Simulation summary

[r2SCAN+rVV10] a-HfO2 with a surface OH coverage of 6.7 per nm², reaction BuNH2 → C4H10N* + H* (by N-H scission; BuNH2 = butylamine), lateral cell area: 1.19 nm² (remark: one patch of a glass that a learned potential made): H-O distance at the transition state (a bond that the reaction forms) = 1.02 Å, N-Hf distance at the transition state (a bond that the reaction forms) = 2.14 Å, N-H distance at the transition state (a bond that the reaction breaks) = 1.72 Å, lower bound on the transition state's imaginary frequency = 110 cm-1
[r2SCAN+rVV10] a-Al2O3 with a surface OH coverage of 7.2 per nm², reaction OH* + PhSH → SPh* + H2O (PhSH = benzenethiol), lateral cell area: 1.11 nm² (remark: one patch of a glass that a learned potential made; the slab has a lower form): H-O distance at the transition state (a bond that the reaction forms) = 1.04 Å, Al-S distance at the transition state (a bond that the reaction forms) = 2.94 Å, S-H distance at the transition state (a bond that the reaction breaks) = 1.95 Å, Al-O distance at the transition state (a bond that the reaction breaks) = 1.88 Å, lower bound on the transition state's imaginary frequency = 130 cm-1, zero-point correction to the transition-state energy (relative to the separated reactants) = 0.11 eV
[r2SCAN+rVV10] a-SiO2 with a surface OH coverage of 4.1 per nm², reaction C2H5O* + H2 → EtOH + H* at a full inhibitor layer of ethanol (bound by EtOH + OH* → C2H5O* + H2O; 3.4 per nm²), lateral cell area: 1.45 nm² (remark: one patch of a glass that a learned potential made; the saddle covers only part of the step; the slab has a lower form): H-O distance at the transition state (a bond that the reaction forms) = 1.13 Å, H-Si distance at the transition state (a bond that the reaction forms) = 1.68 Å, H-H distance at the transition state (a bond that the reaction breaks) = 1.15 Å, O-Si distance at the transition state (a bond that the reaction breaks) = 1.80 Å, lower bound on the transition state's imaginary frequency = 1149 cm-1, zero-point correction to the transition-state energy (relative to the separated reactants) = 0.13 eV
[r2SCAN+rVV10] β-Si3N4(0001) surface with 6.0 NH2/nm² and 6.0 NH/nm², reaction N-H* + Si(OEt)4 → N-Si(OEt)3* + EtOH (first ligand exchange), 1.50 nm² slab cell: H-O distance at the transition state (a bond that the reaction forms) = 1.36 Å, Si-N distance at the transition state (a bond that the reaction forms) = 1.81 Å, N-H distance at the transition state (a bond that the reaction breaks) = 1.16 Å, Si-O distance at the transition state (a bond that the reaction breaks) = 2.24 Å, lower bound on the transition state's imaginary frequency = 559 cm-1
[r2SCAN+rVV10] Cu2O(100) with 5.6 bridging OH per nm² (a model of copper's native oxide), reaction C4H12NOSi* + H* → C4H13NOSi at a full inhibitor layer of bis(dimethylamino)dimethylsilane (bound by SiMe2(NMe2)2 + H* → SiC4H12N* + C2H7N; 1.4 per nm²), 1.43 nm² cell (remark: the saddle may be that of another motion): H-O distance at the transition state (a bond that the reaction forms) = 0.97 Å, O-H distance at the transition state (a bond that the reaction breaks) = 3.37 Å, O-Cu distance at the transition state (a bond that the reaction breaks, shorter of two) = 2.07 Å, O-Cu distance at the transition state (a bond that the reaction breaks, longer of two) = 3.16 Å, lower bound on the transition state's imaginary frequency = 65 cm-1, zero-point correction to the activation barrier = -0.02 eV
[r2SCAN+rVV10] amorphous TiO2 with 4.1 OH per nm², carrying the product of O-H* + MoF6 → O-MoF5* + HF (with that O pulled off the surface in the product's settled form), reaction MoOF5* + H2 → MoHF5(OH)*, lateral cell area: 1.46 nm² (remark: one patch of a glass that a learned potential made; the precursor's own reaction is doubtful; the reference surface relaxed to a lower form): H-O distance at the transition state (a bond that the reaction forms) = 1.23 Å, Mo-H distance at the transition state (a bond that the reaction forms) = 1.83 Å, H-H distance at the transition state (a bond that the reaction breaks) = 1.04 Å, lower bound on the transition state's imaginary frequency = 1609 cm-1